First-principles data

1. WAlC2 [P3m1]: HSE06 computed E_gap 0.00 eV
2. tin(II) sulfide (SnS) [P3m1, no. 156], +0.75% biaxial strain in the (0001) plane: r2SCAN+rVV10 lattice parameter along the a axis 3.781 Å, ρ_calc 4.501 g/cc, average nearest-neighbor distance 2.625 Å, shortest Sn–neighbor distance in the first coordination shell 2.625 Å, longest Sn–neighbour distance in the first coordination sphere 2.625 Å, strain component in the direction normal to (0001) -0.917 % [experimental value: unstrained SnS (orthorhombic, Pnma): density 5.22 g/cm³ (298 K)]
3. ZnGa2SnN4 [I-4, no. 82]: r2SCAN cell volume per atom 12.4 Å^3/atom
4. K3HCl2 [P-3m1], -0.75% uniaxial strain along [11-20]: PBEsol cell volume per atom 27.8 Å^3/atom
5. Na2PbBr4 [Cmmm]: r2SCAN computed lowest direct bandgap 3.820 eV
6. rock salt tantalum monocarbide [Fm-3m, no. 225], -0.8% biaxial strain in the (110) plane: PBEsol electrical resistivity at 300 K 14.3 μΩ·cm [experimental value: unstrained TaC (fcc, Fm-3m): resistivity 30 μΩ cm (293 K)]
7. AgAuAl2O4 [P-6m2, no. 187], at 5 GPa: PBEsol (remark: without LO-TO splitting) top zone-centre optical mode 798 1/cm
8. BiGaO2S [P4mm, no. 99]: SevenNet-l3i5 (machine-learned potential) elastic tensor component C44 25.21 GPa, Poisson's ratio (Hill) 0.316, longitudinal wave speed cL in a polycrystal 4.397 km/s, polycrystalline transverse sound velocity 2.279 km/s, θD^el 298.3 K
9. SrPd2SiAs [I4mm, no. 107]: SevenNet-0 (machine-learned potential) polycrystalline shear modulus in the Voigt-Reuss-Hill approximation 27.45 GPa, Young's modulus E in the Hill approximation 75.18 GPa, elastic tensor component C11 140.3 GPa, elastic tensor component C12 62.93 GPa, elastic tensor component C13 81.87 GPa, elastic tensor component C33 129.1 GPa
10. Sc2MnAgC [P4/mmm, no. 123], +0.5% uniaxial strain along [001]: HSE06 magnetic moment per atom 0.00 μ_B/atom
11. Ga5AlP4As2 [P3m1, no. 156]: r2SCAN (remark: without LO-TO splitting) top zone-centre optical mode 462 1/cm
12. SrCu4In [F-43m]: SevenNet-0 (machine-learned potential) lowest ω_opt(Γ) (< 0 if imaginary) 85.88 1/cm
13. Nb5TaC3N3 [P3m1]: TPSS average DOS within approximately ±0.4 eV of the Fermi level 0.402 states/eV per atom
14. Ti2MoAlN2 [Imm2, no. 44], at 16 GPa: HSE06 computed E_gap 0.00 eV
15. CaAg3Ga2 [Cmmm, no. 65], +1% biaxial strain in the (001) plane: r2SCAN lowest ω_opt(Γ) (< 0 if imaginary) 53.05 1/cm
16. Ta2V3Mn [R-3m, no. 166]: PET-OMat-S (machine-learned potential) lowest ω_opt(Γ) (< 0 if imaginary) 148.0 1/cm
17. MgRu2Ge2 [I4/mmm, no. 139]: r2SCAN (remark: without LO-TO splitting) top zone-centre optical mode 291 1/cm
18. TaReS2Se2 [P3m1, no. 156]: r2SCAN+rVV10 cell volume per atom 20.0 Å^3/atom
19. YVS4 [P-1, no. 2], at 3 GPa: HSE06+D3 longest V–neighbour distance in the first coordination sphere 2.145 Å, volume strain εV -11.85 %
20. AgHg2GaTe4 [I-42m, no. 121], +1.2% biaxial strain in the (001) plane: PBEsol lowest ω_opt(Γ) (< 0 if imaginary) 25.29 1/cm
21. Al4GaNPAs3 [Cm, no. 8]: PET-MAD-S 1.6 (machine-learned potential) cell volume per atom 19.5 Å^3/atom
22. ZnPbF6 [R-3, no. 148]: HSE06 computed lowest direct bandgap 4.090 eV
23. ZnPbHgSnS4 [Pmm2]: SevenNet-l3i5 (machine-learned potential) heat of formation -0.33 eV/atom
24. Ga3NPSb [P3m1], at 4 GPa: MACE-MPA-0 (machine-learned potential) lowest ω_opt(Γ) (< 0 if imaginary) 31.48 1/cm